Computed values

ScBi3Sb2S9 (space group P3m1) | r²SCAN+D3(BJ) | electron effective mass 0.27 m_e
NiSrSO₆ (space group P312, #149), +0.5% biaxial strain parallel to (0001) | r2SCAN meta-GGA | electron effective mass 2.81 m_e